Computed values

With r2SCAN meta-GGA, we obtain for Al2Ga2N2PAs (Cm, #8) (superlattice period 2 + 2) a mean Ga–neighbor distance (2 nearest neighbors) of 2.072 angstrom and a mean Al–neighbor distance (2 nearest neighbors) of 1.978 angstrom.